Calculated properties

Compound  Space group  Case  Theory  Remark  Result  experiment
orthorhombic Sn₂BiSbS₅  Cmc2₁  -  r2SCAN0  -  calculated minimum direct band gap 1.718 eV  -
rhombohedral AgTePSe  R3m  -  HSE06  -  calculated minimum direct band gap 0.329 eV; hole effective mass m_h* harmonically averaged over directions 0.060 mₑ  -
hexagonal CsY₂TlTe₄  P6̄m2  -  HSE12  -  calculated minimum direct band gap 2.788 eV  -
La2ZrN2Se2  I4/mmm  -  r2SCAN  -  calculated minimum direct band gap 0.989 eV  -
AgAlO2  P63/mmc  +2.4% biaxial strain in the (11-20) plane  HSE06  -  calculated minimum direct band gap 3.666 eV; median optical transition energy 6.613 eV; strain energy E_s 15.58 meV/atom; ⟨σ_∥⟩ (tension positive) 9.271 GPa  -
trigonal Ga₅AlAs₄Sb₂  P3m1  ε_biax = -2.4% in the (0001) plane  HSE06  -  calculated minimum direct band gap 0.547 eV  -
tetragonal Hf₃ZrO₈  P4̄m2  ε_biax = -3% in the (001) plane  GW (G0W0@PBE)  -  calculated minimum direct band gap 6.170 eV  -
AgAlS2  P3m1  +4.5% shear strain between [1-100] and [0001]  LDA  -  calculated minimum direct band gap 1.631 eV  unstrained AgAlS2 (chalcopyrite, I-42d): band gap = 3.13 eV
trigonal Sr₃Cu₂Zn₂As₄  P3̄m1  ε_biax = +2.4% in the (0001) plane  HSE06  doubtful  calculated minimum direct band gap 0.383 eV  -
Pb5SSe3Te  R3m  -  r2SCAN  -  calculated minimum direct band gap 0.766 eV  -
triclinic WSI₄  P1̄  -  PBEsol  -  calculated minimum direct band gap 0.665 eV  -
triclinic SnPbCd₂Br₄I₄  P1̄  ε_biax = +1.5% in the (100) plane  HSE06  -  calculated minimum direct band gap 3.200 eV; hole effective mass m_h* harmonically averaged over directions 1.169 mₑ  -